Calculated properties

## tetragonal Y₅ZnTe₄ in No. 87
DFT (r2SCAN) results
r2SCAN electron-phonon resistivity at 300 K in the lowest-resistivity direction: 47.16 μΩ·cm

## monoclinic Zr₅TaC₆ in No. 12
DFT (r2SCAN) results
r2SCAN electron-phonon resistivity at 300 K in the lowest-resistivity direction: 17.01 μΩ·cm

## monoclinic Hf₄ZrC₄ in No. 12
DFT (r2SCAN) results
r2SCAN electron-phonon resistivity at 300 K in the lowest-resistivity direction: 13.94 μΩ·cm
r2SCAN electrical resistivity anisotropy ratio (max/min): 2.71
phonon-limited resistivity at 77 K from the Ziman formula (r2SCAN): 1.79 μΩ·cm
phonon-limited temperature coefficient of resistivity α (r2SCAN, 300 K): 0.471 % per K
electron transport lifetime τtr at 300 K (Drude model, r2SCAN): 19.1 fs
Drude plasma frequency calculated with r2SCAN: 3.66 eV

## tetragonal TmCu₂Ge₂ in No. 139
DFT (r2SCAN) results
r2SCAN electron-phonon resistivity at 300 K in the lowest-resistivity direction: 12.57 μΩ·cm

## tetragonal Hf₂Zn in No. 139
DFT (r2SCAN) results
r2SCAN electron-phonon resistivity at 300 K in the lowest-resistivity direction: 26.26 μΩ·cm

## Tm3Os in Pnma
DFT (r2SCAN) results
r2SCAN electron-phonon resistivity at 300 K in the lowest-resistivity direction: 100.10 μΩ·cm

## Hf₂AlC MAX phase in No. 194
DFT (r2SCAN) results
r2SCAN electron-phonon resistivity at 300 K in the lowest-resistivity direction: 11.85 μΩ·cm

## CoPd3Bi8 in P2/m
DFT (r2SCAN) results
r2SCAN electron-phonon resistivity at 300 K in the lowest-resistivity direction: 20.05 μΩ·cm

## NiIrSi in F-43m
DFT (r2SCAN) results
r2SCAN electron-phonon resistivity at 300 K in the lowest-resistivity direction: 4.31 μΩ·cm

## monoclinic Rb₂Rh₃Te₆ in No. 12
DFT (r2SCAN) results
r2SCAN electron-phonon resistivity at 300 K in the lowest-resistivity direction: 196.76 μΩ·cm

## monoclinic Sc₆Te₂Se in No. 12
DFT (r2SCAN) results
r2SCAN electron-phonon resistivity at 300 K in the lowest-resistivity direction: 58.51 μΩ·cm

## orthorhombic ZrCuSn in No. 62
DFT (r2SCAN) results
r2SCAN electron-phonon resistivity at 300 K in the lowest-resistivity direction: 20.76 μΩ·cm
r2SCAN electrical resistivity anisotropy ratio (max/min): 2.15
phonon-limited resistivity at 77 K from the Ziman formula (r2SCAN): 5.50 μΩ·cm
phonon-limited temperature coefficient of resistivity α (r2SCAN, 300 K): 0.355 % per K
electron transport lifetime τtr at 300 K (Drude model, r2SCAN): 14.9 fs
Drude plasma frequency calculated with r2SCAN: 3.21 eV